Within r²SCAN, an O atom (bonded to 1 Ga and 2 Zn; 3.72 Å from the defect) at an O vacancy holding one H (charge -1; as H on metal; the missing O was bonded to 1 Ga and 3 Zn; nearest metals Zn at 1.7 Å, Ga at 1.7 Å, Zn at 1.8 Å, Zn at 2.1 Å and Zn at 3.7 Å) in amorphous GaZnO_x (Ga/Zn = 1/1) (remark: such values missed their lab check; a learned potential made the glass; it may ionize in a larger cell; metals trap two of the electrons) is found to have a ¹⁷O C_Q of 6.05 MHz and an EFG asymmetry parameter η of 0.50.
Within HSE06 on r2SCAN geometries, an O atom (bonded to 2 Ga and 1 Zn; 3.25 Å from the defect) at an O vacancy holding one H (charge -1; as H on metal; the missing O was bonded to 1 In, 2 Ga and 1 Zn; nearest metals Ga at 1.7 Å, Zn at 2.1 Å, In at 2.3 Å, Ga at 2.6 Å and Ga at 3.4 Å) in amorphous mixed oxide of indium, gallium and zinc in the atomic proportions 1:4:1 (remark: such values missed their lab check; a learned potential made the glass; metals trap two of the electrons, and in HSE06 such forms are almost never as stable as charge +1; includes a lasting rearrangement of the glass; the sign means little, as η is near 1) is found to have a ¹⁷O C_Q of 4.08 MHz.
Within LAK on r2SCAN geometries, an O atom (bonded to 2 Ga and 1 Zn; 2.58 Å from the defect) at an O vacancy holding two H (charge 0; as two H on metals; the missing O was bonded to 3 Ga; nearest metals Ga at 1.8 Å, Ga at 2.1 Å, Ga at 2.2 Å, Zn at 3.4 Å and Ga at 3.5 Å) in amorphous GaZnO_x (Ga/Zn = 2/1) (remark: such values missed their lab check; a learned potential made the glass) is found to have a ¹⁷O C_Q of 5.10 MHz.
Within LAK on r2SCAN geometries, an O atom (bonded to 2 Ga at 1.77 to 1.82 Å) in amorphous mixed oxide of indium, gallium and zinc in the atomic proportions 2:3:1 (quenched, defect-free, sample ID 7) (remark: such values missed their lab check; a learned potential made the glass) is found to have a ¹⁷O C_Q of 5.05 MHz.
Within HSE06 on r2SCAN geometries, an O atom (bonded to 1 In, 2 Ga and 1 Zn; 2.49 Å from the defect) at an O vacancy holding one H (charge -1; as H on metal; the missing O was bonded to 1 In, 1 Ga and 2 Zn; nearest metals Zn at 1.3 Å, Ga at 1.9 Å, Zn at 1.9 Å, In at 2.6 Å and Ga at 3.2 Å) in amorphous InGaZnO4 (cooled at 3 K/ps) (remark: such values missed their lab check; a learned potential made the glass; it may ionize in a larger cell; metals trap two of the electrons, and in HSE06 such forms are almost never as stable as charge +1) is found to have a ¹⁷O C_Q of 4.13 MHz.
Within r²SCAN, an O atom (bonded to 2 Ga and 1 Zn; 3.59 Å from the defect) at an O vacancy (charge 0; the missing O was bonded to 1 Ga and 3 Zn; nearest metals Ga at 1.6 Å, Zn at 1.6 Å, Zn at 2.1 Å, Zn at 2.4 Å and Ga at 3.4 Å) in amorphous mixed oxide of indium, gallium and zinc in the atomic proportions 1:3:6 (remark: such values missed their lab check; a learned potential made the glass) is found to have a ¹⁷O C_Q of 3.96 MHz and an EFG asymmetry parameter η of 0.82.
Within HSE06 on r2SCAN geometries, an O atom (neighbours Ga at 1.87 Å (which has 4 O), Ga at 1.92 Å (5 O), In at 2.10 Å (6 O); 2.48 Å from the defect) at an O vacancy (charge +2; the missing O was bonded to 1 In and 2 Ga; nearest metals Ga at 2.1 Å, In at 2.2 Å, Ga at 2.6 Å, Ga at 2.8 Å and In at 3.6 Å) in amorphous InGaO_x (In/Ga = 2/1) (remark: such values missed their lab check; a learned potential made the glass; includes a lasting rearrangement of the glass) is found to have a ¹⁷O C_Q of 5.45 MHz and an EFG asymmetry parameter η of 0.26.
An O atom (bonded to 2 In and 1 Ga; 3.47 Å from the defect) at an O vacancy (charge 0; the missing O was bonded to 3 In; nearest metals In at 1.9 Å, In at 1.9 Å, In at 2.5 Å, In at 3.0 Å and Ga at 3.4 Å) in amorphous mixed oxide of indium, gallium and zinc in the atomic proportions 3:2:1 was studied in LAK on r2SCAN geometries (remark: such values missed their lab check; a learned potential made the glass), where its ¹⁷O C_Q equals 4.08 MHz.